BiFeIrO<sub>6</sub> (space group No. 163) | r2SCAN+U | (ρλ)_max (worst transport axis): 180 ×10⁻¹⁶ Ω m² | transport spin polarisation: -100 %
YAgZn<sub>11</sub> (space group No. 12) | DFT-r2SCAN | (ρλ)_max (worst transport axis): 17.0 ×10⁻¹⁶ Ω m²
BaAg9Zn3 (space group C2/m) | DFT-r2SCAN | (ρλ)_max (worst transport axis): 15.8 ×10⁻¹⁶ Ω m²
Zr<sub>4</sub>ZnC<sub>3</sub> (space group No. 194) | DFT-r2SCAN | (ρλ)_max (worst transport axis): 48.2 ×10⁻¹⁶ Ω m²
LaMg2AuGe (space group I4mm) | DFT-r2SCAN | (ρλ)_max (worst transport axis): 93.0 ×10⁻¹⁶ Ω m²
La<sub>3</sub>Pt<sub>4</sub>Ga<sub>2</sub> (space group No. 12) | DFT-r2SCAN | (ρλ)_max (worst transport axis): 24.0 ×10⁻¹⁶ Ω m²
Y<sub>2</sub>Ni<sub>3</sub>CuAl<sub>4</sub> (space group No. 115) | DFT-r2SCAN | (ρλ)_max (worst transport axis): 16.6 ×10⁻¹⁶ Ω m²
Ba<sub>2</sub>ZnGa<sub>2</sub> (space group No. 71) | DFT-r2SCAN | (ρλ)_max (worst transport axis): 181 ×10⁻¹⁶ Ω m² | transport spin polarisation: 15 %
La<sub>5</sub>Cu<sub>4</sub>GaAl<sub>15</sub> (space group No. 107) | DFT-r2SCAN | (ρλ)_max (worst transport axis): 92.7 ×10⁻¹⁶ Ω m²
Ba<sub>4</sub>YPd<sub>3</sub>O<sub>12</sub> (space group No. 166) | DFT-r2SCAN | (ρλ)_max (worst transport axis): 123 ×10⁻¹⁶ Ω m² | transport spin polarisation: -94 %
TaFe<sub>5</sub>Al<sub>4</sub> (space group No. 123) | DFT-r2SCAN | (ρλ)_max (worst transport axis): 44.4 ×10⁻¹⁶ Ω m²
HfZr5Rh6 (space group C2/m) | DFT-r2SCAN | (ρλ)_max (worst transport axis): 39.1 ×10⁻¹⁶ Ω m²
FePt<sub>6</sub>Zn<sub>5</sub> (space group No. 71) | DFT-r2SCAN | (ρλ)_max (worst transport axis): 48.9 ×10⁻¹⁶ Ω m²
Ba6Tl5 (space group Immm) | DFT-r2SCAN | (ρλ)_max (worst transport axis): 112 ×10⁻¹⁶ Ω m² | transport spin polarisation: -64 %
CaY5Sb6 (space group C2/m) | r2SCAN+rVV10 | (ρλ)_max (worst transport axis): 43.3 ×10⁻¹⁶ Ω m²
Ca<sub>6</sub>Pd<sub>5</sub>Au (space group No. 71) | DFT-r2SCAN | (ρλ)_max (worst transport axis): 22.2 ×10⁻¹⁶ Ω m²